crystal, symmetry, system, theory, remark, result
luzonite Ga₀.₇₅Al₀.₂₅As, "P4̄3m, no. 215", "Mo at an interstitial site (Moᵢ), atomically ordered alloy, each species in equilibrium with its pure elemental phase", HSE06, a lower state may be missing; a hybrid suits this metal reservoir poorly; not checked against measurements, formation energy with Fermi level in mid gap 3.30 eV; most stable charge with Fermi level in mid gap 1 e; formation energy with Fermi level at valence band top (charge +2) 2.07 eV; formation energy with Fermi level at valence band top (charge +1) 2.47 eV; formation energy with Fermi level at valence band top (charge 0) 3.35 eV
triclinic ordered GeSe₀.₇₅S₀.₂₅, "P1̄, no. 2", "Bi replacing Ge (BiGe), ordered alloy, 2i site coordinated by 1 S and 2 Se, average bond length 2.53 Å, elemental reservoirs", HSE06, not checked against measurements, formation energy with Fermi level in mid gap 0.30 eV; most stable charge with Fermi level in mid gap 1 e; formation energy with Fermi level at valence band top (charge +1) -0.43 eV; formation energy with Fermi level at valence band top (charge -1) 1.95 eV
rhombohedral barium titanate, "R3m, no. 160", "Si replacing O (SiO), atoms exchanged with reservoirs of the pure elements", rev-vdW-DF2 with HSE06 band edges, an unsure finite-size correction; not checked against measurements, formation energy with Fermi level in mid gap 3.41 eV; most stable charge with Fermi level in mid gap 6 e
cubic ordered ZnSe₀.₂₅S₀.₇₅, "P4̄3m, no. 215", "Mn at an interstitial site (Mnᵢ), atomically ordered alloy, each species in equilibrium with its pure elemental phase", rev-vdW-DF2 with HSE06 band edges, a lower state may be missing; not checked against measurements, formation energy with Fermi level in mid gap 2.00 eV; most stable charge with Fermi level in mid gap 2 e
tetragonal ordered AlSb₀.₅As₀.₅, "P4̄m2, no. 115", "Ge replacing Al (GeAl), atomically ordered alloy, each species in equilibrium with its pure elemental phase", HSE06, not checked against measurements, formation energy with Fermi level in mid gap 1.20 eV; most stable charge with Fermi level in mid gap 1 e; formation energy with Fermi level at valence band top (charge +1) 0.53 eV; formation energy with Fermi level at valence band top (charge 0) 1.83 eV
zincblende cadmium telluride, -, "C replacing Cd (CCd), atoms exchanged with reservoirs of the pure elements", r2SCAN+rVV10 with HSE06 band edges, not checked against measurements, formation energy with Fermi level in mid gap 6.04 eV; most stable charge with Fermi level in mid gap 0.00 e
cubic ordered Ga₀.₂₅Al₀.₇₅P, "P4̄3m, no. 215", "Au replacing Ga (AuGa), atomically ordered alloy, each species in equilibrium with its pure elemental phase", r2SCAN with HSE06 band edges, not checked against measurements, formation energy with Fermi level in mid gap 2.60 eV; most stable charge with Fermi level in mid gap -1 e
tetragonal ordered Ga₀.₅Al₀.₅Sb, "P4̄m2, no. 115", "Ru at an interstitial site (Ruᵢ), atomically ordered alloy, each species in equilibrium with its pure elemental phase", r2SCAN+rVV10 with HSE06 band edges, a lower state may be missing; not checked against measurements, formation energy with Fermi level in mid gap 2.11 eV; most stable charge with Fermi level in mid gap 0.00 e
rhombohedral LaAlO3, R-3c, "interstitial Si, with the pure elements as reservoirs", HSE06, a lower state may be missing; not checked against measurements, formation energy with Fermi level in mid gap 4.73 eV; most stable charge with Fermi level in mid gap 4 e; formation energy with Fermi level at valence band top (charge +4) -6.23 eV; formation energy with Fermi level at valence band top (charge +2) 0.66 eV; formation energy with Fermi level at valence band top (charge +1) 4.98 eV; formation energy with Fermi level at valence band top (charge 0) 9.39 eV
cubic ordered In₀.₂₅Al₀.₇₅As, "P4̄3m, no. 215", "Pb replacing Al (PbAl), atomically ordered alloy, each species in equilibrium with its pure elemental phase", r2SCAN with HSE06 band edges, not checked against measurements, formation energy with Fermi level in mid gap 1.95 eV; most stable charge with Fermi level in mid gap 1 e
cristobalite-like germanium diselenide, "I4̄2d, no. 122", "Ti at an interstitial site (Tiᵢ), atoms exchanged with reservoirs of the pure elements", rev-vdW-DF2 with HSE06 band edges, a lower state may be missing; not checked against measurements, formation energy with Fermi level in mid gap -0.42 eV; most stable charge with Fermi level in mid gap -1 e
InAlP2, P-4m2, "Bi on Al's site, with the pure elements as reservoirs", HSE06, not checked against measurements, formation energy with Fermi level in mid gap 3.03 eV; most stable charge with Fermi level in mid gap 0.00 e; formation energy with Fermi level at valence band top (charge +2) 1.71 eV; formation energy with Fermi level at valence band top (charge +1) 2.12 eV; formation energy with Fermi level at valence band top (charge 0) 3.03 eV
zircon (ZrSiO₄), -, "Fe replacing Si (FeSi), atoms exchanged with reservoirs of the pure elements", HSE06, a hybrid suits this metal reservoir poorly; not checked against measurements, formation energy with Fermi level in mid gap 4.75 eV; most stable charge with Fermi level in mid gap -1 e; formation energy with Fermi level at valence band top (charge +2) 4.85 eV; formation energy with Fermi level at valence band top (charge +1) 5.01 eV; formation energy with Fermi level at valence band top (charge 0) 6.16 eV; formation energy with Fermi level at valence band top (charge -1) 7.97 eV
cubic ordered Ga₀.₇₅Al₀.₂₅P, "P4̄3m, no. 215", "Mg replacing Ga (MgGa), atomically ordered alloy, each species in equilibrium with its pure elemental phase", r2SCAN with HSE06 band edges, not checked against measurements, formation energy with Fermi level in mid gap 0.12 eV; most stable charge with Fermi level in mid gap -1 e
zincblende cadmium sulfide, "F4̄3m, no. 216", "K replacing Cd (KCd), atoms exchanged with reservoirs of the pure elements", HSE06, not checked against measurements, formation energy with Fermi level in mid gap 1.04 eV; most stable charge with Fermi level in mid gap -1 e; formation energy with Fermi level at valence band top (charge +2) 1.02 eV; formation energy with Fermi level at valence band top (charge +1) 1.11 eV; formation energy with Fermi level at valence band top (charge -1) 2.09 eV
orthorhombic ordered Mg₀.₅Zn₀.₅O, "Pmc2₁, no. 26", "C at an interstitial site (Cᵢ), atomically ordered alloy, each species in equilibrium with its pure elemental phase", r2SCAN with HSE06 band edges, a lower state may be missing; not checked against measurements, formation energy with Fermi level in mid gap 3.42 eV; most stable charge with Fermi level in mid gap 2 e
cubic boron nitride, -, "Ce replacing B (CeB), atoms exchanged with reservoirs of the pure elements", rev-vdW-DF2 with HSE06 band edges, not converged with the cell's size; not checked against measurements, formation energy with Fermi level in mid gap 12.32 eV; most stable charge with Fermi level in mid gap 1 e
monoclinic ordered Sc₀.₁₂₅Al₀.₈₇₅N, "Cm, no. 8", "Ar at an interstitial site (Arᵢ), atomically ordered alloy, each species in equilibrium with its pure elemental phase", HSE06, a lower state may be missing; not converged with the cell's size; not checked against measurements, formation energy with Fermi level in mid gap 8.97 eV; most stable charge with Fermi level in mid gap 0.00 e; formation energy with Fermi level at valence band top (charge 0) 8.97 eV
hexagonal lanthanum oxide, "P3̄m1, no. 164", "Ba replacing La (BaLa), atoms exchanged with reservoirs of the pure elements", r2SCAN with HSE06 band edges, not checked against measurements, formation energy with Fermi level in mid gap 2.61 eV; most stable charge with Fermi level in mid gap -1 e
rocksalt lead selenide, -, "Si replacing Pb (SiPb), atoms exchanged with reservoirs of the pure elements", r2SCAN+rVV10 with HSE06 band edges, not checked against measurements, formation energy with Fermi level in mid gap 1.77 eV; most stable charge with Fermi level in mid gap 2 e
Al7BN8, Cm, "interstitial Si, an ordered alloy, with the pure elements as reservoirs", r2SCAN with HSE06 band edges, a lower state may be missing; not checked against measurements, formation energy with Fermi level in mid gap 2.04 eV; most stable charge with Fermi level in mid gap 2 e
alpha-bismuth telluride, -, "W replacing Bi (WBi), atoms exchanged with reservoirs of the pure elements", HSE06, a hybrid suits this metal reservoir poorly; not checked against measurements, formation energy with Fermi level in mid gap 1.76 eV; most stable charge with Fermi level in mid gap 0.00 e; formation energy with Fermi level at valence band top (charge +3) 1.53 eV; formation energy with Fermi level at valence band top (charge +1) 1.58 eV; formation energy with Fermi level at valence band top (charge 0) 1.76 eV
stibnite antimony trisulfide, "Pnma, no. 62", "H replacing S (HS), 4c Wyckoff site, 3 Sb neighbors at an average of 2.75 Å, chemical potentials referenced to the elemental phases (Δμ_i = 0)", HSE06, not checked against measurements, formation energy with Fermi level in mid gap 1.05 eV; most stable charge with Fermi level in mid gap 1 e; formation energy with Fermi level at valence band top (charge +1) 0.13 eV; formation energy with Fermi level at valence band top (charge -1) 2.81 eV
In3AlAs4, P-43m, "Pb on In's site, an ordered alloy, with the pure elements as reservoirs", r2SCAN+rVV10 with HSE06 band edges, not checked against measurements, formation energy with Fermi level in mid gap 1.04 eV; most stable charge with Fermi level in mid gap 1 e